Simulation summary

Cu₃AgTi₄ (space group Amm2), biaxial ε_∥ = -1%, (001) plane / PBE / mean atomic volume 15 Å3/atom
rhodium silicide (RhSi) (space group P2₁/c), biaxial ε_∥ = -1.5%, (100) plane / r²SCAN (remark: doubtful) / average DOS within approximately ±0.2 eV of the Fermi level 0.064 states/eV per atom